DFT results

Task: estimate the r²SCAN result for Ag₃Te(101̄1) surface (P6₃/mmc, no. 194) (10.6-Å-thick slab).
Answer: surface energy 0.2 J/m2